compound, case, functional, remark, Arrhenius activation energy of molecular desorption (250 °C) [eV], log10 of the rate constant of molecular desorption in s⁻¹ (150 °C), log10 of the rate constant of molecular desorption in s⁻¹ (250 °C), log10 of the rate constant of molecular desorption in s⁻¹ (350 °C)
amorphous SiO2 with 4.1 OH per 100 Å² of surface, "bis(cyclopentadienyl)dimethylhafnium adsorbed on a full inhibitor layer of acetic acid (bound by AcOH + OH* → C2H3O2* + H2O; 3.4 per nm²), in-plane cell area 1.45 nm²", transition-state theory on ωB97M-V//r2SCAN+rVV10, not checked against measurements; one patch of a glass that a learned potential made; the slab has a lower form; with estimated vibrations, 0.78, 8.4, 10.2, 11.4